Crystal & Space group & Functional & Remark & Bulk modulus K [GPa] \\
\hline
Ag5Co & Cmmm & DFT (PBEsol) & not the ground state & 126 \\
InCu4Mg & F-43m & r2SCAN meta-GGA & - & 114 \\
B4NP2As & R3m & PET-OMat-S (machine-learned potential) & - & 160 \\
VTa2ZrSi2 & Cm & MACE-MPA-0 (machine-learned potential) & - & 183 \\
Au3YP & I4mm & PET-OMAD-S (machine-learned potential) & - & 120 \\
Al3Ru3W2 & P-6m2 & PET-OMat-S (machine-learned potential) & - & 220 \\
Y2SiSe & I41/amd & DFT (PBEsol) & - & 77 \\
Hg3CdMgS5 & R3m & DFT (PBEsol) & - & 60 \\
CoCuTi2 & Imm2 & MACE-MPA-0 (machine-learned potential) & - & 128 \\
Cu2AgAsTe4 & I-42m & DFT (PBEsol) & - & 57 \\
BeCdSSe & P-4m2 & DFT (PBEsol) & - & 70 \\
AlCa2F8 & C2/m & SevenNet-0 (machine-learned potential) & - & 64 \\
SrAgAsO4 & Cmcm & MACE-MPA-0 (machine-learned potential) & - & 71 \\
SrPd2Al & Pmmn & DFT (PBEsol) & - & 60 \\
Zn2RhTi3 & P4mm & PET-OMat-S (machine-learned potential) & - & 119 \\
HfRb2Br4I2 & C2/m & DFT (PBEsol) & - & 10 \\
BiAlCaO & P63mc & PET-MAD-S 1.6+D3(BJ) (machine-learned potential) & - & 56 \\
W3NbTa2C3 & P3m1 & PET-OMat-S (machine-learned potential) & - & 262 \\
LaNiZnGa & R3m & PET-OMat-S (machine-learned potential) & - & 72 \\
In3Sc2Y & P4/mmm & DFT (PBEsol) & - & 70 \\
GaTiZr4 & P4/mmm & HSE06 hybrid DFT & - & 103 \\
Al2Ga2Sb3As & Pmm2 & DFT (PBEsol) & - & 56 \\
InAlZr2 & I4/mmm & DFT (PBEsol) & - & 108 \\
SnCa6O8 & Fm-3m & PET-OMAD-S (machine-learned potential) & - & 104 \\
Sr2LaTaO6 & R-3 & CAM-B3LYP & - & 131 \\
TiCu2Ge & P4/mmm & SevenNet-l3i5 (machine-learned potential) & - & 126 \\
InAl3Te4 & Pm-3m & HSE06 hybrid DFT & - & 56 \\
In3HgCd2Sb3S3 & Cm & PET-OMAD-S+D3(BJ) (machine-learned potential) & - & 49 \\
Zn5BeS6 & P3m1 & DFT (PBEsol) & - & 81 \\
EuGe2-type CaSi2 & P-3m1 & PET-OMAD-S (machine-learned potential) & - & 57 \\
Ca4SeTe3 & Cmmm & CAM-B3LYP & - & 42 \\
Al2Cu6B & Fm-3m & PET-MAD-S 1.6 (machine-learned potential) & - & 139 \\